Calculated properties

r²SCAN run on Ag1 Cu7 In8 Te16(112) surface (I-4) finished: surface energy = 0.39 J/m2
r²SCAN run on Ba3 O4 Sn1(100) surface (Pnma) (remark: may be polar) finished: surface energy = 0.62 J/m2
r²SCAN run on Ir7 Ru5(31-3) surface (Cm) finished: surface energy = 2.65 J/m2
r²SCAN run on Li1 O6 Ta1 Te1(10-11) surface (R3) (remark: may be polar) finished: surface energy = 1.59 J/m2
r²SCAN run on BaRu2Sb2 (I4/mmm), (001) surface finished: surface energy = 0.59 J/m2
r²SCAN run on ordered FeGa0.25Al0.75(112) surface (I4/mmm) finished: surface energy = 1.86 J/m2
r2SCAN+rVV10 run on Bi2 Ni3 Se2(0001) surface (R-3m), spin-unpolarized finished: surface energy = 0.49 J/m2
r2SCAN+rVV10 run on Cd1 Ga1 S1 Sb1(122) surface (Pmn21) finished: surface energy = 0.60 J/m2
r²SCAN run on Al2CTe (I-42d), (102) surface finished: surface energy = 1.09 J/m2
r²SCAN run on Au5 Pd7(310) surface (C2/m) finished: surface energy = 1.31 J/m2
r2SCAN+U run on La2NiO4 (Cmce), (001) surface finished: surface energy = 1.04 J/m2
r²SCAN run on Ni9 O10(2-21) surface (P-1) finished: surface energy = 1.11 J/m2